compound & symmetry & case & theory & result \\
\hline
W8In4O27 & #35 & - & B3LYP & net moment 0.00 μB/atom \\
Ni5CaH7 & #186 & - & r2SCAN meta-GGA & energy of formation -0.18 eV/atom \\
Co3MnMgGe & #186 & (10-10) slab & r2SCAN+rVV10 & surface energy 2.04 J/m2 \\
MoCu3 & P-1 & - & r2SCAN meta-GGA & energy of formation 0.05 eV/atom \\
AgBaP & #194 & - & HSEsol & computed band gap 0.63 eV \\
NiMnTi2GeSi & #31 & (011) slab & r2SCAN+rVV10 & surface energy 2.37 J/m2 \\
MoFeO3 & #163 & - & r2SCAN+U, by a search for non-collinear orders & net moment with spins free to turn 0.00 μB per formula unit \\
Al3IrMo & #189 & - & the learned potential PET-MAD, at its own relaxed structure and not DFT's & volume in a learned potential, at its own relaxed structure 14.87 Å³ per atom; formation energy in a learned potential, at its own relaxed structures -0.543 eV per atom; energy above rivals in a learned potential, at its own relaxed structures 109 meV per atom \\
PtBi2O6 & #19 & - & r2SCAN+rVV10 & density 9.47 g/cm³; energy above competing phases 48 meV/atom; cohesive energy 4.16 eV/atom; states at Fermi level 0.03 per eV per atom \\
Y2Ge3N4 & #119 & - & r2SCAN meta-GGA & net moment 0.00 μB/atom \\
Zr3GaN5 & #10 & - & r2SCAN meta-GGA & net moment 0.00 μB/atom \\
BeIrFe2 & #129 & - & r2SCAN meta-GGA & density 11.19 g/cm³; energy above competing phases 144 meV/atom; cohesive energy 5.24 eV/atom; states at Fermi level 0.51 per eV per atom \\
RhYSb & #186 & (20-23) slab & r2SCAN meta-GGA & surface energy 1.17 J/m2 \\
TcO2 & #136 & (111) slab & r2SCAN meta-GGA & work function 5.17 eV \\
GaFe5Mn2N8 & #35 & - & r2SCAN meta-GGA & density 5.37 g/cm³; energy above competing phases 60 meV/atom; cohesive energy 4.70 eV/atom; states at Fermi level 0.14 per eV per atom \\
Al2Ir & #225 & - & r2SCAN meta-GGA & energy of formation -0.78 eV/atom \\